Simulation summary

## Tl2InTaSe4 (space group I-42m)
r2SCAN+rVV10 results
bulk modulus: 26 GPa

## NaLi2C12 (space group P6/mmm)
r²SCAN results
bulk modulus: 158 GPa

## chalcopyrite BeGeAs2
r2SCAN+rVV10 results
bulk modulus: 79 GPa

## W2IrAl2 (space group I4/mmm)
r²SCAN results
bulk modulus: 225 GPa

## Ta2CAs (space group P6_3/mmc)
r²SCAN results
bulk modulus: 232 GPa

## HfTi2TaN4 (space group P-6m2)
r²SCAN results
bulk modulus: 300 GPa

## ScZrN2 (space group I4_1/amd)
r²SCAN results
bulk modulus: 241 GPa

## NaNbSiO5 (space group Pnma)
r²SCAN results
bulk modulus: 108 GPa

## Ba2ZnAs2 (space group Ibam)
r²SCAN results
bulk modulus: 41 GPa

## KBi3 (space group Pm-3m)
r2SCAN+rVV10 results
bulk modulus: 42 GPa

## ZnBe31O32 (space group I-4m2)
r²SCAN results
bulk modulus: 222 GPa

## Tl4In8SnSi2Te19 (space group C2)
r2SCAN+rVV10 results
bulk modulus: 19 GPa

## ReTeSe (space group F-43m)
r²SCAN results
bulk modulus: 81 GPa

## Al20Si4P15 (space group I-4m2)
r²SCAN results
bulk modulus: 85 GPa

## NiW2S6 (space group P-3m1)
r2SCAN+rVV10 results
bulk modulus: 56 GPa

## Hf4SbN4Br2 (space group R-3m)
r2SCAN+rVV10 results
bulk modulus: 79 GPa